Formula & Space group & Theory & Remark & ΔE$_{f}$ [eV per atom] & expt. \\
\hline
RuCo2Si6 & Immm & RPBE & doubtful: it includes the strain energy of another functional's geometry & -0.3 & - \\
SrBaF$_{4}$ & P4/mmm, No. 123 & r2SCAN+D3(BJ) & doubtful: it includes the strain energy of another functional's geometry & -4.2 & - \\
KZnVF$_{7}$ & Cmcm, No. 63 & PBE+U & - & -2.9 & - \\
SiC & P63/mmc & revPBE & doubtful: it includes the strain energy of another functional's geometry & 0.5 & SiC (cubic, beta, F-43m): formation enthalpy -65.3 kJ/mol (298.15 K) \\
HfPtS$_{4}$ & P2/m, No. 10 & PET-OMAD-S (machine-learned potential) & doubtful: it includes the strain energy of another functional's geometry & -0.9 & - \\
YSc$_{2}$AlN$_{4}$ & Pm, No. 6 & PBE & doubtful: it includes the strain energy of another functional's geometry & -1.6 & - \\
TaAl & P$\bar{6}$m2, No. 187 & WC & - & -0.2 & TaAl (phase not stated): formation enthalpy -19.2 kcal/mol (298 K) \\
Ta$_{3}$VN$_{4}$O$_{4}$ & Cm, No. 8 & r²SCAN & - & -2.0 & - \\
Ag9InSnSb & P4mm & PBEsol & doubtful: it includes the strain energy of another functional's geometry & 0.0 & - \\
cubic BaSnO3 & Pm-3m & SevenNet-l3i5 (machine-learned potential) & - & -2.2 & - \\
TaCrP & Pnma, No. 62 & PBE & - & -0.7 & - \\
Au$_{4}$AgPdSn$_{6}$ & P3m1, No. 156 & PBEsol & - & -0.2 & - \\
SnGe & P6$_{3}$/mmc, No. 194 & r²SCAN & - & 0.3 & - \\
Cs$_{2}$PbCuBr$_{6}$ & Fm$\bar{3}$m, No. 225 & PBEsol & - & -1.2 & - \\
In$_{4}$SbAs$_{3}$ & P$\bar{4}$3m, No. 215 & TPSS & - & -0.2 & - \\
Sn$_{4}$C$_{3}$Ge & P$\bar{4}$3m, No. 215 & SevenNet-0 (machine-learned potential) & - & 0.8 & - \\